{"formula": "LiCu3ZrTe4", "sg": "P-43m", "xc": "r2SCAN-L", "hole effective mass (harmonic mean over directions) [m0]": 0.518, "median optical transition energy [eV]": 3.964}
{"formula": "Pb4H6Cl10Si4", "sg": "P-1", "xc": "LDA", "remark": "doubtful", "hole effective mass (harmonic mean over directions) [m0]": 4.655}
{"formula": "CsAlS2", "sg": "C2/c", "case": "-0.75% uniaxial strain along [010]", "xc": "LDA", "hole effective mass (harmonic mean over directions) [m0]": 1.886}
{"formula": "In4AlP4As", "sg": "I-4m2", "xc": "r²SCAN", "hole effective mass (harmonic mean over directions) [m0]": 0.200}
{"formula": "K3AsP2", "sg": "C2/c", "case": "+1.6% uniaxial strain along [100]", "xc": "HSE06", "remark": "doubtful", "hole effective mass (harmonic mean over directions) [m0]": 2.361}
{"formula": "ordered Hg0.25Zn0.75Se", "sg": "P-4m2", "xc": "r²SCAN", "hole effective mass (harmonic mean over directions) [m0]": 0.223, "Hill-averaged shear modulus G_H [GPa]": 24.62, "Hill Young's modulus E_H [GPa]": 65.15, "elastic stiffness constant C11 [GPa]": 100.8, "elastic stiffness constant C12 [GPa]": 30.38}
{"formula": "K2Li2HfS4", "sg": "C2/m", "case": "+3.38% shear strain between [010] and [001]", "xc": "GGA-PBEsol", "remark": "doubtful", "hole effective mass (harmonic mean over directions) [m0]": 0.680}
{"formula": "ZnMg5Se4Te2", "sg": "P3m1", "xc": "GGA-PBEsol", "hole effective mass (harmonic mean over directions) [m0]": 0.487}
{"formula": "Cu2TiS2Te", "sg": "Imm2", "xc": "r²SCAN", "remark": "doubtful", "hole effective mass (harmonic mean over directions) [m0]": 0.637}
{"formula": "SeOF2", "sg": "Pca21", "xc": "rev-vdW-DF2", "hole effective mass (harmonic mean over directions) [m0]": 1.500}
{"formula": "Mg3HgSe4", "sg": "Pmm2", "case": "on the lattice of Cd3HgSe4", "xc": "r²SCAN", "remark": "doubtful", "hole effective mass (harmonic mean over directions) [m0]": 0.776}
{"formula": "lutetium niobate", "sg": "I41/amd", "xc": "GGA-PBEsol", "hole effective mass (harmonic mean over directions) [m0]": 1.449, "Hill-averaged shear modulus G_H [GPa]": 38.39, "Hill Young's modulus E_H [GPa]": 105.7, "elastic stiffness constant C11 [GPa]": 246.8, "elastic stiffness constant C12 [GPa]": 82.09}
{"formula": "Ga5Al3Te3Se5", "sg": "P3m1", "case": "at 2 GPa", "xc": "rev-vdW-DF2", "remark": "doubtful: two programs disagree under rev-vdW-DF2", "hole effective mass (harmonic mean over directions) [m0]": 0.249}
{"formula": "B2Al5P7", "sg": "R3m", "case": "at 6 GPa", "xc": "GGA-PBEsol", "hole effective mass (harmonic mean over directions) [m0]": 0.372}
{"formula": "HfMo2S8", "sg": "P-3m1", "xc": "GGA-PBEsol", "remark": "doubtful", "hole effective mass (harmonic mean over directions) [m0]": 0.794}
{"formula": "Ge2TiSiO8", "sg": "Pmmm", "xc": "r²SCAN", "hole effective mass (harmonic mean over directions) [m0]": 1.540, "Hill-averaged shear modulus G_H [GPa]": 149.9, "Hill Young's modulus E_H [GPa]": 376.9, "Voigt-Reuss-Hill Poisson ratio ν_VRH": 0.257, "aggregate compressional wave velocity V_P [km s⁻¹]": 9.373}